[HSE06@PBE] alpha-lead difluoride (001) (Pnma, #62), 11.7 Å film: electron affinity χ = 1.96 eV
[r²SCAN+rVV10] zirconium disulphide (P6₃mc, #186), 2D sheet, 2 layers: calculated band-gap energy = 1.34 eV [experimental value: bulk ZrS2 (P-3m1): band gap = 1.82 eV]
[DFT (PBE)] rock salt sodium bromide (110), 6.4 Å film: E_vac − E_VBM = 5.80 eV
[PW91] AgAl (101̄1) (R3̄m, #166), 5.1 Å film (remark: doubtful: the k-mesh, or the interpolation on it, may be too coarse): density of electronic states g(E) within roughly 0.2 eV on either side of the Fermi level = 0.359 states/eV per atom
[DFT (PBE)] Mo₂Fe (Fmmm, #69): average volume per atom = 14.4 Å3/atom
[PBE+D3] AlB₃N₄, 2D sheet: maximum zone-centre vibrational frequency of the computational cell = 1282 cm⁻¹
[LDA (VWN)] GeBiSbSe4 (R3m): calculated lowest direct band-gap energy E_dir = 0.416 eV
[DFT (PBEsol)] Li₇ZnSi₄ (Cm, #8), middle pair: density of electronic states g(E) within roughly 0.4 eV on either side of the Fermi level = 0.204 states/eV per atom
[HSE06 hybrid DFT] galena (PbS) (Fm-3m), (001) surface, 14.9 Å film: calculated band-gap energy = 1.37 eV [experimental value: bulk PbS (cubic, Fm-3m): band gap = 0.41 eV (298 K)]
[DFT (PBE)] dinickel boride (101) (I4/mcm, #140), 6.5 Å film: density of electronic states g(E) within roughly 0.2 eV on either side of the Fermi level = 0.676 states/eV per atom
[WC] W2MoTe3SSe2, sheet (remark: doubtful): electron affinity χ = 3.65 eV
[DFT-LDA] 1T-PtSe2 (P-3m1), sheet, 3 layers: electron work function = 4.96 eV
[DFT (PBE)] InGaAl₂O₆ (R3, #146), neutral vacancy on the Al sublattice (site 1 of 2), 40-atom cell: net μ_spin per cell = 3 μ_B, highest spin moment of any atom = 0.383 μ_B
[DFT (PBEsol)] α-RbC₂N₃ (100), 8.6 Å film: electron affinity χ = 1.75 eV
[vdW-DF-cx] CsNaF₂ (112̄0) (R3̄m, #166), 9.5 Å film (remark: doubtful: it includes the strain energy of another functional's geometry): surface energy = 0.36 J/m2
[DFT (PBEsol)] CuAl3 (R-3m): density of electronic states g(E) within roughly 0.2 eV on either side of the Fermi level = 0.361 states/eV per atom
[DFT (PBE)] titanium(II) selenide (100) (Pnma, #62), 9.6 Å film: electron work function = 4.54 eV
[DFT (PBEsol)] PtNi3Al4 (Cmmm), (100) surface, 8.7 Å film: electron work function = 4.27 eV
[r²SCAN+D3(BJ)] Bi5SbTe6 (P3m1), neutral Te vacancy (site 3 of 6), 36-atom cell, from the pure elements (remark: doubtful: it includes the strain energy of another functional's geometry): energy of formation = 1.88 eV
[DFT (PBE)] CuInF₄ (Cmmm, #65) (remark: doubtful): density of electronic states g(E) within roughly 0.4 eV on either side of the Fermi level = 0.246 states/eV per atom, spin polarization ratio near the Fermi energy = -50.13 %
[DFT (PBE)] zircon-type hafnium(IV) silicate, neutral vacancy on the Hf sublattice, 36-atom cell: highest spin moment of any atom = 0.410 μ_B
[r2SCAN meta-GGA] YScInN3 (C2/m) (remark: doubtful): directional harmonic mean hole mass ⟨1/mh*⟩⁻¹ = 0.566 m_0
[rigid-ion Morse (force field)] SnSiGeO₆ (P1, #1): transverse sound velocity vt of the polycrystalline aggregate = 1.904 km/s, Debye temperature (elastic) = 245.4 K
[rev-vdW-DF2] PtSeTe (P3m1, #156), 2D sheet, 3 layers: mean distance to the closest neighbouring atom = 2.616 angstrom, thickness d from the bottommost to the topmost atom = 12.95 angstrom, average layer-to-layer distance = 5.122 angstrom
[r2SCAN meta-GGA] Ba2SrCa15 (C2/m): calculated band-gap energy = 0.00 eV
[r2SCAN meta-GGA] SiSn (Imm2, #44), neutral Si-on-Sn antisite defect (site 2 of 3), 30-atom cell, Si-rich: energy of formation = 0.30 eV
[DFT-LDA] CdHgTe₂ (P4̄m2, #115): ρ_calc = 7.168 g/cc, mean distance to the closest neighbouring atom = 2.771 angstrom, mean separation ⟨d⟩ between cadmium and its 4 closest neighbors = 2.767 angstrom, mean separation ⟨d⟩ between mercury and its 4 closest neighbors = 2.784 angstrom
[HSE06@PBE] LiNbS₃ (112̄0) (R3c, #161), 12.6 Å film: E_vac − E_VBM = 6.63 eV
[PBE+D4] BAlN₂ (112̄0) (P3m1, #156), 7.1 Å film: surface energy = 1.39 J/m2
[revTPSS] SnGeO₄, (100)-oriented slab, about 10 Å thick ({110} on the underlying tetragonal axes): E_vac − E_VBM = 7.80 eV
[MACE-MPA-0 (machine-learned potential)] MgZnSi₂O₆ (R3, #146), neutral Si-on-Mg antisite defect, 40-atom cell, from the pure elements: energy of formation = 4.85 eV
[DFT (PBE)] CoPtSi2 (Pmc21), In substituting for Si (next to 4 Co, 2 Pt and 2 Si), 12.5% In: unit cell dimension a = 3.396 angstrom, unit-cell parameter b = 6.078 angstrom, cell parameter along the c axis = 5.432 angstrom, average distance from the dopant site to its 8 nearest neighbors = 2.674 angstrom, volume change per atom = 4.059 %